Simulation summary

DFT (r2SCAN) run on Ta₂Ge (I4/mcm, No. 140) finished: a-axis plasma energy = 3.4 eV, plasma frequency ωp along c = 4.4 eV